Simulation summary

crystal, symmetry, case, functional, remark, result
Al₂O₃ on (001) germanium, -, "Ge dangling bond (backed by three Ge) with N in place of the Ge (charge -2; 1.2 Å into the Ge from the interface; nearest its centre are N at 0.0 Å, Ge at 1.9 Å and Ge at 1.9 Å) in a stack", PBEsol on HSE06 geometries, atoms' shifts narrowly missed their lab check; one small model of the interface, "initial-state Ge 2p binding-energy shift caused by the defect (one atom 1.9 Å from the defect's centre, the lower in value of 2 sorts there) -0.14 eV; initial-state Ge 2p binding-energy shift caused by the defect (mean over 2 atoms 1.9 Å from the defect's centre, the higher in value of 2 sorts there) -0.06 eV; initial-state O 1s binding-energy shift caused by the defect (one atom 3.1 Å from the defect's centre) 0.12 eV; initial-state Ge 2p binding-energy shift caused by the defect (mean over 2 atoms 3.3 Å from the defect's centre) -0.29 eV; initial-state O 1s binding-energy shift caused by the defect (one atom 3.4 Å from the defect's centre) -0.21 eV; initial-state Ge 2p binding-energy shift caused by the defect (one atom 3.5 Å from the defect's centre) -0.21 eV"
polar orthorhombic HfO₂, #29, "titanium-hydrogen pair (Ti_Hf–Hᵢ), charge -2, spin 1/2, about C1 symmetry, nucleus: H with 3 Hf at 1.95 to 2.54 Å and 2 O at 2.12 to 2.14 Å, part of the defect, 2.62 Å from the atom with the most spin", HSE06, the electron may be partly the host's own, principal ¹H hyperfine value (smallest in size) -5.73 MHz; principal ¹H hyperfine value (middle in size) -6.16 MHz; principal ¹H hyperfine value (largest in size) 8.61 MHz